Calculated properties

With PBE+D3(BJ), we obtain for AlBiO3 (R-3) (+2.4% biaxial strain in the (0001) plane, other dimensions held) a lowest zone-center optical phonon frequency (negative if imaginary) of 103.6 1/cm.

With PET-MAD-S 1.6+D3(BJ) (machine-learned potential), we obtain for InGa3Se4 (P3m1) (remark: without LO-TO splitting) a top zone-centre optical mode of 298 1/cm.

Calculations on Cs2TaNbO6 (Fm-3m) with PBE0 yield a calculated energy band gap of 3.41 eV.

With r2SCAN, we obtain for orthorhombic Rh5Ga2As (Pbam, orthorhombic) (+1.5% biaxial strain in the (100) plane) a DOS within ~0.4 eV of E_F of 0.516 states/eV per atom.

Calculations on erniggliite (Tl2As2SnS6) (+2.4% biaxial strain in the (0001) plane) with PET-OMAD-S (machine-learned potential) yield an energy relative to the unstrained structure of 8.116 meV/atom and an average of the two in-plane principal stresses (tension taken as positive) of 2.119 GPa.

Calculations on SnTe (P63/mmc) with GW (G0W0 from PBE) yield a calculated energy band gap of 0.59 eV. As measured, SnTe (Fm-3m) has a band gap of 0.3 eV (0 K).

Calculations on TaRuCN (P3m1) with PBEsol yield a DOS within ~0.4 eV of E_F of 0.532 states/eV per atom.

With PBE, we obtain for tetragonal WReO6 (P4/mmm, tetragonal) a volumetric mass density of 6.973 g cm⁻³, an avg. NN distance r_NN of 1.899 angstrom, a length of lattice vector a of 3.814 angstrom, a cell parameter along the c axis of 7.631 angstrom and a mean Re-site bond distance (CN = 6) of 1.900 angstrom.